r2SCAN+D3(BJ)+SOC run on Sc3HfZr2P6 (space group C2/m) (remark: doubtful: it includes the strain energy of another functional's geometry) finished: energy relative to the composition-weighted average of ScHfP2 and ScZrP2 in their R-3m forms = -0.19 meV per atom